Computed values

r2SCAN gives rhombohedral Ga2Mg3S6 (R3, rhombohedral) (remark: signs depend on the cell's orientation) a piezo constant e11 of -0.08 C/m2, a piezo constant e14 of 0.02 C/m2, a piezo constant e15 of -0.18 C/m2, a piezo constant e22 of 0.00 C/m2, a piezo constant e31 of -0.17 C/m2 and a piezo constant e33 of 0.23 C/m2. r2SCAN gives orthorhombic NbLaSr2N4 (Pmn21, orthorhombic) (remark: signs depend on the cell's orientation) a piezo constant e15 of 0.32 C/m2, a piezo constant e24 of 0.17 C/m2, a piezo constant e31 of 0.42 C/m2, a piezo constant e32 of 0.60 C/m2 and a piezo constant e33 of -1.75 C/m2. r²SCAN+rVV10 and r²SCAN predicts that C10H24BrN2NaO5 (C2) (remark: signs depend on the cell's orientation) has a piezo constant e34 of 0.12 C/m2 and a piezo constant e36 of 0.12 C/m2. r²SCAN+rVV10 and r²SCAN gives zincblende MgSe (remark: signs depend on the cell's orientation) a piezo constant e14 of 0.24 C/m2. r2SCAN predicts that wurtzite-stannite CdCu2SiS4 (remark: signs depend on the cell's orientation) has a piezo constant e15 of -0.17 C/m2, a piezo constant e24 of -0.12 C/m2, a piezo constant e31 of -0.19 C/m2, a piezo constant e32 of -0.22 C/m2 and a piezo constant e33 of 0.36 C/m2. r²SCAN+rVV10 and r²SCAN predicts that hexagonal Sr4OBr6 (P63mc, hexagonal) (remark: signs depend on the cell's orientation) has a piezo constant e15 of 0.03 C/m2, a piezo constant e31 of 0.05 C/m2 and a piezo constant e33 of -0.16 C/m2. r²SCAN and HSE06 predicts that tetragonal BaNdCuO5B (P4bm, tetragonal) (remark: signs depend on the cell's orientation) has a piezo constant e15 of 0.24 C/m2, a piezo constant e31 of 0.16 C/m2 and a piezo constant e33 of 1.41 C/m2. r2SCAN gives tetragonal ZrHfSi2O8 (I-4m2, tetragonal) (remark: signs depend on the cell's orientation) a piezo constant e15 of 0.02 C/m2 and a piezo constant e31 of 0.00 C/m2. r2SCAN predicts that tetragonal Ir5Ta4Sb5 (I-4, tetragonal) (remark: signs depend on the cell's orientation) has a piezo constant e14 of 0.29 C/m2, a piezo constant e15 of -0.19 C/m2, a piezo constant e31 of -0.21 C/m2 and a piezo constant e36 of 0.30 C/m2. r²SCAN and HSE06 predicts that orthorhombic MnLa2O2Se2 (Cmc21, orthorhombic) (remark: signs depend on the cell's orientation) has a piezo constant e15 of 0.01 C/m2, a piezo constant e24 of 0.06 C/m2, a piezo constant e31 of -0.20 C/m2, a piezo constant e32 of 0.06 C/m2 and a piezo constant e33 of -0.61 C/m2. r2SCAN predicts that tetragonal InGeSbO6 (P42nm, tetragonal) (remark: signs depend on the cell's orientation) has a piezo constant e15 of 0.13 C/m2, a piezo constant e31 of 0.04 C/m2 and a piezo constant e33 of -0.04 C/m2. r²SCAN+rVV10 and r²SCAN predicts that rhombohedral CaSrSeS (R3m, rhombohedral) (remark: signs depend on the cell's orientation) has a piezo constant e15 of 0.04 C/m2, a piezo constant e22 of -0.04 C/m2, a piezo constant e31 of 0.03 C/m2 and a piezo constant e33 of 0.00 C/m2. r2SCAN predicts that monoclinic ScYGe2O7 (C2, monoclinic) (remark: signs depend on the cell's orientation) has a piezo constant e34 of -1.08 C/m2 and a piezo constant e36 of 0.41 C/m2. r²SCAN+U and HSE06 predicts that K2Zn4Mn2Si4O15 (Imm2) (remark: signs depend on the cell's orientation) has a piezo constant e15 of 0.01 C/m2, a piezo constant e24 of 0.02 C/m2, a piezo constant e31 of 0.17 C/m2, a piezo constant e32 of 0.13 C/m2 and a piezo constant e33 of 0.02 C/m2. r2SCAN gives tetragonal Zn2SeS (P-4m2, tetragonal) (remark: signs depend on the cell's orientation) a piezo constant e15 of 0.06 C/m2 and a piezo constant e31 of 0.06 C/m2. r2SCAN predicts that hexagonal Cs3B6H12S4Br (P63mc, hexagonal) (remark: signs depend on the cell's orientation) has a piezo constant e15 of -0.04 C/m2, a piezo constant e31 of -0.03 C/m2 and a piezo constant e33 of 0.15 C/m2. r2SCAN predicts that orthorhombic BeCdO2 (Pna21, orthorhombic) (remark: signs depend on the cell's orientation) has a piezo constant e15 of -0.60 C/m2, a piezo constant e24 of -0.46 C/m2, a piezo constant e31 of -0.46 C/m2, a piezo constant e32 of -0.78 C/m2 and a piezo constant e33 of 1.14 C/m2. r2SCAN predicts that SrAl2SiO3N2 (P212121) (remark: signs depend on the cell's orientation) has a piezo constant e14 of 0.24 C/m2, a piezo constant e25 of 0.25 C/m2 and a piezo constant e36 of -0.02 C/m2. r²SCAN+rVV10 and r²SCAN gives hexagonal Mo3WSe8 (P-6m2, hexagonal) (remark: signs depend on the cell's orientation) a piezo constant e22 of 0.04 C/m2. r2SCAN gives orthorhombic Si2ON2 (Cmc21, orthorhombic) (remark: signs depend on the cell's orientation) a piezo constant e15 of 0.17 C/m2, a piezo constant e24 of 0.13 C/m2, a piezo constant e31 of 0.23 C/m2, a piezo constant e32 of 0.14 C/m2 and a piezo constant e33 of -0.33 C/m2. r2SCAN predicts that orthorhombic Ti2Y2O7 (Cmc21, orthorhombic) (remark: signs depend on the cell's orientation) has a piezo constant e15 of -1.05 C/m2, a piezo constant e24 of 2.92 C/m2, a piezo constant e31 of -0.77 C/m2, a piezo constant e32 of -0.18 C/m2 and a piezo constant e33 of -2.59 C/m2. r2SCAN predicts that wurtzite BeTe (P63mc, hexagonal) (remark: signs depend on the cell's orientation) has a piezo constant e15 of 0.10 C/m2, a piezo constant e31 of 0.13 C/m2 and a piezo constant e33 of -0.37 C/m2. r²SCAN+rVV10 and r²SCAN gives MgGaAlTeSe3 (P1) (remark: signs depend on the cell's orientation) a piezo constant e11 of 0.04 C/m2, a piezo constant e12 of 0.01 C/m2, a piezo constant e13 of 0.03 C/m2, a piezo constant e14 of -0.11 C/m2, a piezo constant e15 of 0.02 C/m2 and a piezo constant e16 of 0.00 C/m2. r2SCAN predicts that Al11O15N (P1) (remark: signs depend on the cell's orientation) has a piezo constant e31 of -0.04 C/m2, a piezo constant e32 of -0.06 C/m2, a piezo constant e33 of 0.16 C/m2, a piezo constant e34 of -0.02 C/m2, a piezo constant e35 of 0.05 C/m2 and a piezo constant e36 of -0.02 C/m2. r2SCAN gives ZnBe3Te4 (P-43m) (remark: signs depend on the cell's orientation) a piezo constant e14 of -0.19 C/m2. r2SCAN predicts that orthorhombic Sn2Al2S5 (Pna21, orthorhombic) (remark: signs depend on the cell's orientation) has a piezo constant e15 of 0.14 C/m2, a piezo constant e24 of -0.02 C/m2, a piezo constant e31 of 0.24 C/m2, a piezo constant e32 of -0.06 C/m2 and a piezo constant e33 of -0.78 C/m2. r²SCAN+U+rVV10 and HSE06 gives monoclinic MnZrF6·5H2O (C2, monoclinic) (remark: signs depend on the cell's orientation) a piezo constant e34 of -0.11 C/m2 and a piezo constant e36 of -0.09 C/m2. r²SCAN+rVV10 and r²SCAN predicts that orthorhombic C8H20BNaO4 (P21212, orthorhombic) (remark: signs depend on the cell's orientation) has a piezo constant e14 of 0.08 C/m2, a piezo constant e25 of 0.01 C/m2 and a piezo constant e36 of 0.01 C/m2. r²SCAN+rVV10 and r²SCAN gives orthorhombic Ga4Ba5Se10 (Fmm2, orthorhombic) (remark: signs depend on the cell's orientation) a piezo constant e15 of -0.06 C/m2, a piezo constant e24 of 0.24 C/m2, a piezo constant e31 of 0.03 C/m2, a piezo constant e32 of 0.16 C/m2 and a piezo constant e33 of 0.59 C/m2. r2SCAN gives C40 WSi2 (remark: signs depend on the cell's orientation) a piezo constant e14 of -0.77 C/m2. r2SCAN gives BaSrNF (R3m) (remark: signs depend on the cell's orientation) a piezo constant e15 of 0.01 C/m2, a piezo constant e22 of 0.26 C/m2, a piezo constant e31 of -0.26 C/m2 and a piezo constant e33 of -0.70 C/m2. r²SCAN+rVV10 and r²SCAN predicts that orthorhombic MgBa2Sb2 (Cmc21, orthorhombic) (remark: signs depend on the cell's orientation) has a piezo constant e15 of -0.03 C/m2, a piezo constant e24 of -0.27 C/m2, a piezo constant e31 of 0.03 C/m2, a piezo constant e32 of -0.33 C/m2 and a piezo constant e33 of 0.45 C/m2.